DFT results

r2SCAN meta-GGA run on NbMn6Ge6 (P6/mmm, hexagonal) finished: net spin moment = 0.00 μB per atom
r2SCAN meta-GGA run on FePdPtAu (P4mm, tetragonal) finished: net spin moment = 0.99 μB per atom
r2SCAN meta-GGA run on PdTa4S8 (P63/mmc) finished: net spin moment = 0.09 μB per atom
r2SCAN meta-GGA run on FeCo5Ir6 (P2/m, monoclinic) finished: net spin moment = 0.00 μB per atom
r2SCAN+rVV10 run on CaEuAu2Bi2 (P3m1, trigonal) finished: net spin moment = 1.17 μB per atom
r2SCAN meta-GGA run on La3Al2Si3 (Cmcm) finished: net spin moment = 0.07 μB per atom
r2SCAN+U run on Mn3Fe3Te2O16 (P1, triclinic) finished: net spin moment = 0.38 μB per atom
r2SCAN+U run on BiU3O4 (P4/mmm, tetragonal) finished: net spin moment = 0.92 μB per atom
r2SCAN meta-GGA run on Na2CrH5 (Pnma, orthorhombic) finished: net spin moment = 0.00 μB per atom
r2SCAN+U run on Na2Cu5Si4O14 (P-1) finished: net spin moment = 0.00 μB per atom
r2SCAN+U+rVV10 run on Rb2SrMnI6 (R-3, rhombohedral) finished: net spin moment = 0.00 μB per atom
r2SCAN meta-GGA run on VMnP (Pnma, orthorhombic) finished: net spin moment = 0.00 μB per atom
r2SCAN+rVV10 run on CsCuUS3 (Cmcm) finished: net spin moment = 0.33 μB per atom
r2SCAN meta-GGA run on Sr2YbOsO6 (P2_1/c, monoclinic) finished: net spin moment = 0.00 μB per atom
r2SCAN meta-GGA run on FePt8 (I4/mmm, tetragonal) finished: net spin moment = 0.66 μB per atom
r2SCAN meta-GGA run on Ni6Rh2Pt (C2/m, monoclinic) finished: net spin moment = 0.81 μB per atom
r2SCAN meta-GGA run on Ti4NiGe3 (I4/mcm, tetragonal) finished: net spin moment = 0.41 μB per atom
r2SCAN+rVV10 run on Rb3Sr2NpS6 (C2/m, monoclinic) finished: net spin moment = 0.00 μB per atom
r2SCAN meta-GGA run on PuSb4O12 (Im-3, cubic) finished: net spin moment = 0.24 μB per atom
r2SCAN meta-GGA run on VCrCoIr (Pmmm) finished: net spin moment = 0.00 μB per atom
r2SCAN+U run on Ni2InGeO6 (P1, triclinic) finished: net spin moment = 0.00 μB per atom
r2SCAN meta-GGA run on CeCo2Ge2 (I4/mmm, tetragonal) finished: net spin moment = 0.20 μB per atom
r2SCAN+U run on ahlfeldite (NiSeO3·2H2O) finished: net spin moment = 0.00 μB per atom
r2SCAN+rVV10 run on C10H12Cu2N10O2 (P2_1/c, monoclinic) finished: net spin moment = 0.00 μB per atom
r2SCAN+U run on PuO2(SO4) (P2_1/c, monoclinic) finished: net spin moment = 0.25 μB per atom
r2SCAN meta-GGA run on Y4NiAl3 (P4/mmm, tetragonal) finished: net spin moment = 0.00 μB per atom
r2SCAN+rVV10 run on MnCr2VTe6 (R3, rhombohedral) finished: net spin moment = 1.21 μB per atom
r2SCAN meta-GGA run on D03 Fe3Ga (Fm-3m, cubic) finished: net spin moment = 1.92 μB per atom
r2SCAN+U+rVV10 run on BaCrCl4 (C2/m, monoclinic) finished: net spin moment = 0.00 μB per atom
r2SCAN+U run on CaScPu2O8 (P2) finished: net spin moment = 0.42 μB per atom
r2SCAN+U+rVV10 run on CuMn2Br5 (Cm, monoclinic) finished: net spin moment = 0.00 μB per atom
r2SCAN meta-GGA run on La2YPt (Pnma, orthorhombic) finished: net spin moment = 0.10 μB per atom